First-principles data

## δ-Ni2Si(100) slab in which one Si atom 0.6 Å below the Ni-terminated surface is replaced by Al, axes chosen so that b < a < c
BEEF-vdW on rescaled rev-vdW-DF2 geometries results
remark: the same calculation in rev-vdW-DF2 missed its lab check on pure metals; the clean slab may be magnetic
substitutional formation energy E_form (Al supplied by solid aluminum, Si removed to solid silicon): 0.29 eV

## C diffusion along the Σ5 (001) twist grain boundary in fcc Rh
DFT-PBEsol results
remark: the same calculation in r2SCAN missed its lab check
barrier to interstitial diffusion of C along [310]: 1.41 eV

## Mo(110) with an adatom, reaction Mo(CO)2* + CO(g) → Mo(CO)3* at the added Mo atom (originally bonded to 4 Mo), 1.75 nm² cell
RPBE//r2SCAN+rVV10 results
remark: not checked against measurements; a state may be metastable; a structure isn't fully relaxed
ligand-uptake reaction energy: -1.61 eV

## Ga2O3 (bulk) (C2/m), etch reaction 1/2 Ga2O3(s) + 3 HCOOH(g) → Ga(HCOO)3(g) + 1.5 H2O(g)
ωB97M-V//r2SCAN+rVV10 results
remark: only r2SCAN+rVV10 has a lab check's verdict
total reaction energy per atom removed: 0.59 eV